Relaxed structures from a DFT study of Zr on Y's site next to interstitial O in Y2O3 (Ia-3)

They can include metastable forms, forms that only their symmetry keeps from distorting, and reference structures, such as a clean host or a free molecule. Many lattices were held, and may come from another functional. Learned potentials proposed many of the starting structures, and made any amorphous part.

A supercell with the defect (49 O, 31 Y and 1 Zr atoms, charge -1), relaxed in r2SCAN:
81
Lattice="0 10.6089 0 0 0 -10.6089 -10.6089 0 0" pbc="T T T"
Y -10.598 0.003 -10.604
Y -5.305 0.036 -10.596
Y -2.688 2.32 -10.576
Y -10.578 5.318 -10.566
Y -7.949 8.286 -10.603
O -6.823 1.432 -9.555
O -3.879 3.945 -9.562
O -1.474 9.226 -9.563
O -9.049 6.639 -9.52
O -6.808 4.468 -9.281
O -4.243 6.823 -9.254
O -6.341 9.137 -9.251
O -1.04 1.507 -9.237
O -3.928 1.042 -9.1
O -9.489 3.859 -9.115
O -1.364 6.351 -9.108
O -9.226 9.544 -9.117
Y -10.557 7.911 -8.297
Y -5.445 2.77 -8.207
Y -3.001 5.301 -7.958
Y -7.592 10.596 -7.956
Y -2.314 10.6 -7.963
Zr -8.177 5.103 -7.785
Y -0.034 2.651 -7.593
Y -5.304 7.965 -7.636
O -6.788 6.465 -6.935
O -9.21 1.064 -6.826
O -6.831 3.883 -6.816
O -1.397 4.269 -6.796
O -3.898 9.532 -6.8
O -6.255 1.306 -6.716
O -4.127 3.767 -6.705
O -9.501 6.653 -6.735
O -1 9.066 -6.673
O -3.877 6.647 -6.369
O -1.489 1.355 -6.349
O -9.285 3.943 -6.329
O -6.799 9.207 -6.341
Y -5.472 5.139 -5.469
Y -7.844 2.393 -5.438
Y -10.583 0.016 -5.305
Y -2.656 2.983 -5.291
Y -0.052 5.312 -5.298
Y -7.969 7.613 -5.324
Y -2.664 8.267 -5.317
Y -5.293 10.572 -5.296
O -9.111 9.233 -4.266
O -3.799 1.356 -4.243
O -1.524 6.685 -4.237
O -6.846 3.898 -4.112
O -6.377 6.771 -3.995
O -9.57 1.515 -3.941
O -1.064 3.817 -3.905
O -4.228 9.087 -3.924
O -6.672 1.045 -3.847
O -3.965 4.246 -3.842
O -9.261 6.36 -3.816
O -1.37 9.568 -3.817
Y -5.311 2.652 -2.985
Y -0.005 7.965 -2.988
Y -8.295 0.033 -2.681
Y -7.63 5.318 -2.652
Y -2.337 5.292 -2.65
Y -2.985 10.606 -2.645
Y -0.002 2.652 -2.31
Y -5.315 7.959 -2.348
O -1.378 1.046 -1.484
O -9.248 4.271 -1.469
O -3.923 6.381 -1.521
O -6.677 9.586 -1.512
O -4.254 1.502 -1.369
O -6.334 3.812 -1.363
O -1.024 6.791 -1.363
O -9.56 9.119 -1.378
O -6.796 6.715 -1.094
O -9.115 1.39 -1.048
O -1.502 3.937 -1.01
O -3.815 9.24 -1.04
Y -7.956 3.035 -0.016
Y -5.309 5.341 -0.034
Y -2.642 7.626 -0.006

A supercell with the defect (49 O, 31 Y and 1 Zr atoms, charge -1), relaxed in HSE06:
81
Lattice="0 10.6089 0 0 0 -10.6089 -10.6089 0 0" pbc="T T T"
Y -10.598 0.003 -10.606
Y -5.303 0.035 -10.595
Y -2.689 2.316 -10.575
Y -10.578 5.322 -10.567
Y -7.948 8.292 -10.607
O -3.886 3.943 -9.557
O -1.469 9.225 -9.564
O -6.818 1.437 -9.55
O -9.066 6.654 -9.538
O -6.815 4.473 -9.281
O -4.243 6.821 -9.253
O -1.04 1.507 -9.237
O -6.343 9.141 -9.249
O -3.92 1.033 -9.109
O -9.488 3.869 -9.107
O -1.367 6.35 -9.111
O -9.224 9.546 -9.121
Y -10.557 7.911 -8.304
Y -5.45 2.773 -8.2
Y -3.004 5.3 -7.957
Y -7.59 10.596 -7.956
Y -2.31 10.598 -7.963
Zr -8.175 5.099 -7.779
Y -0.033 2.651 -7.59
Y -5.306 7.963 -7.633
O -6.789 6.46 -6.927
O -9.209 1.066 -6.823
O -6.833 3.885 -6.817
O -1.398 4.267 -6.794
O -3.899 9.531 -6.799
O -6.263 1.306 -6.712
O -4.128 3.769 -6.7
O -9.498 6.648 -6.739
O -1.006 9.066 -6.674
O -1.486 1.356 -6.351
O -3.881 6.648 -6.374
O -9.284 3.945 -6.334
O -6.795 9.205 -6.343
Y -5.472 5.138 -5.468
Y -7.84 2.396 -5.441
Y -10.583 0.016 -5.304
Y -2.655 2.985 -5.29
Y -0.051 5.31 -5.3
Y -7.966 7.609 -5.323
Y -2.664 8.27 -5.317
Y -5.294 10.573 -5.297
O -9.114 9.231 -4.267
O -3.801 1.356 -4.244
O -1.52 6.684 -4.241
O -6.84 3.9 -4.112
O -6.381 6.771 -3.99
O -9.574 1.505 -3.934
O -1.061 3.821 -3.906
O -4.23 9.088 -3.925
O -6.671 1.048 -3.848
O -3.959 4.239 -3.84
O -9.258 6.359 -3.819
O -1.371 9.563 -3.818
Y -5.31 2.652 -2.986
Y -0.004 7.964 -2.993
Y -8.297 0.034 -2.683
Y -7.624 5.319 -2.652
Y -2.332 5.293 -2.651
Y -2.988 10.605 -2.646
Y -0.002 2.651 -2.306
Y -5.312 7.958 -2.343
O -1.379 1.046 -1.482
O -9.245 4.268 -1.464
O -3.921 6.377 -1.517
O -6.676 9.583 -1.512
O -4.253 1.498 -1.37
O -6.337 3.814 -1.362
O -1.029 6.791 -1.366
O -9.559 9.122 -1.382
O -6.789 6.715 -1.094
O -9.117 1.391 -1.048
O -1.501 3.935 -1.014
O -3.816 9.239 -1.043
Y -7.956 3.041 -0.013
Y -5.311 5.341 -0.032
Y -2.643 7.622 -0.005

A supercell with the defect (49 O, 31 Y and 1 Zr atoms, charge -1), relaxed in PBEsol:
81
Lattice="0 10.6089 0 0 0 -10.6089 -10.6089 0 0" pbc="T T T"
Y -10.6 0.002 -10.606
Y -5.304 0.035 -10.594
Y -2.689 2.311 -10.574
Y -10.578 5.322 -10.569
O -3.884 3.941 -9.556
O -1.467 9.222 -9.562
O -6.815 1.435 -9.549
O -9.067 6.653 -9.537
O -6.806 4.462 -9.276
O -4.241 6.816 -9.252
O -1.041 1.5 -9.234
O -6.346 9.141 -9.248
O -3.92 1.032 -9.111
O -9.484 3.868 -9.111
O -1.366 6.352 -9.116
O -9.225 9.544 -9.126
Y -10.558 7.911 -8.308
Y -5.452 2.778 -8.206
Y -3.004 5.302 -7.958
Y -7.589 10.596 -7.956
Y -2.307 10.597 -7.963
Zr -8.181 5.097 -7.776
Y -0.034 2.65 -7.589
Y -5.303 7.964 -7.63
O -6.782 6.462 -6.927
O -9.208 1.069 -6.818
O -6.827 3.883 -6.808
O -1.397 4.267 -6.79
O -3.899 9.531 -6.793
O -6.264 1.307 -6.715
O -4.126 3.776 -6.703
O -9.492 6.644 -6.743
O -1.006 9.071 -6.676
O -1.485 1.358 -6.352
O -3.878 6.65 -6.376
O -9.283 3.94 -6.333
O -6.792 9.206 -6.344
Y -5.473 5.138 -5.47
Y -7.837 2.39 -5.439
Y -10.585 0.017 -5.304
Y -2.656 2.99 -5.289
Y -0.051 5.312 -5.299
Y -7.966 7.607 -5.324
Y -2.663 8.274 -5.317
Y -5.295 10.573 -5.296
O -9.118 9.23 -4.267
O -3.807 1.358 -4.242
O -1.516 6.685 -4.237
O -6.835 3.899 -4.111
O -6.383 6.77 -3.992
O -6.676 1.051 -3.852
O -9.578 1.502 -3.932
O -1.063 3.825 -3.905
O -4.228 9.093 -3.923
O -3.959 4.239 -3.844
O -9.258 6.361 -3.824
O -1.374 9.563 -3.823
Y -5.31 2.652 -2.988
Y -0.005 7.965 -2.997
Y -8.304 0.034 -2.682
Y -7.622 5.32 -2.653
Y -2.33 5.293 -2.649
Y -2.993 10.605 -2.646
Y -0.004 2.652 -2.302
Y -5.314 7.96 -2.34
O -1.383 1.047 -1.477
O -9.244 4.268 -1.464
O -3.921 6.382 -1.513
O -6.68 9.583 -1.507
O -4.254 1.495 -1.37
O -6.338 3.819 -1.363
O -1.03 6.786 -1.367
O -9.56 9.127 -1.384
O -6.787 6.715 -1.095
O -9.123 1.392 -1.049
O -1.497 3.934 -1.015
O -3.823 9.238 -1.044
Y -7.955 3.041 -0.014
Y -5.309 5.34 -0.032
Y -2.644 7.62 -0.006
Y -7.95 8.295 0.001

A supercell with the defect (49 O, 31 Y and 1 Zr atoms, charge -1), relaxed in RPBE:
81
Lattice="0 10.6089 0 0 0 -10.6089 -10.6089 0 0" pbc="T T T"
Y -10.598 0.003 -10.604
Y -5.305 0.036 -10.597
Y -2.687 2.319 -10.576
Y -10.579 5.319 -10.566
Y -7.95 8.284 -10.603
O -6.827 1.43 -9.559
O -3.871 3.947 -9.568
O -1.481 9.23 -9.567
O -9.045 6.638 -9.526
O -6.806 4.478 -9.283
O -4.246 6.83 -9.257
O -6.338 9.129 -9.254
O -1.035 1.514 -9.24
O -3.93 1.036 -9.094
O -9.495 3.851 -9.119
O -1.362 6.347 -9.102
O -9.229 9.548 -9.111
Y -10.558 7.912 -8.298
Y -5.443 2.77 -8.213
Y -3 5.302 -7.959
Y -7.592 10.595 -7.956
Y -2.315 10.6 -7.963
Zr -8.18 5.105 -7.784
Y -0.035 2.651 -7.592
Y -5.301 7.967 -7.638
O -6.784 6.469 -6.945
O -9.213 1.058 -6.831
O -6.828 3.881 -6.814
O -1.394 4.276 -6.803
O -3.9 9.535 -6.806
O -6.248 1.307 -6.716
O -4.124 3.758 -6.705
O -9.507 6.663 -6.732
O -0.997 9.057 -6.669
O -3.87 6.643 -6.364
O -1.497 1.352 -6.344
O -9.285 3.941 -6.317
O -6.805 9.211 -6.335
Y -5.47 5.141 -5.467
Y -7.844 2.388 -5.435
Y -10.584 0.015 -5.304
Y -2.655 2.981 -5.289
Y -0.056 5.315 -5.297
Y -7.968 7.614 -5.323
Y -2.663 8.265 -5.318
Y -5.293 10.57 -5.294
O -9.106 9.235 -4.27
O -3.794 1.354 -4.247
O -1.532 6.682 -4.238
O -6.853 3.898 -4.11
O -6.37 6.779 -4
O -9.576 1.52 -3.943
O -1.06 3.812 -3.907
O -4.231 9.079 -3.927
O -6.671 1.04 -3.839
O -3.968 4.253 -3.836
O -9.263 6.356 -3.809
O -1.368 9.572 -3.81
Y -5.311 2.652 -2.984
Y -0.006 7.965 -2.987
Y -8.296 0.033 -2.68
Y -7.632 5.32 -2.652
Y -2.338 5.291 -2.649
Y -2.985 10.605 -2.645
Y -0.002 2.651 -2.31
Y -5.317 7.96 -2.349
O -1.375 1.04 -1.491
O -9.25 4.274 -1.477
O -3.925 6.379 -1.529
O -6.676 9.59 -1.519
O -4.258 1.508 -1.366
O -6.328 3.805 -1.36
O -1.021 6.798 -1.36
O -9.565 9.111 -1.374
O -6.8 6.713 -1.093
O -9.11 1.386 -1.043
O -1.508 3.939 -1.005
O -3.811 9.243 -1.036
Y -7.956 3.036 -0.016
Y -5.305 5.342 -0.038
Y -2.642 7.628 -0.007
